DFT results

1. FeNiB2 (Amm2): PW91 (remark: doubtful: it includes the strain energy of another functional's geometry) energy of formation -0.3 eV per atom
2. intermetallic ScAu3 (P63/mmc, hexagonal): r2SCAN lattice constant a 5.939 Å, lattice constant c 4.751 Å, density 14.55 g/cm³, mean distance to the nearest neighbour 2.929 Å, mean distance from Sc to its 12 nearest neighbours 2.949 Å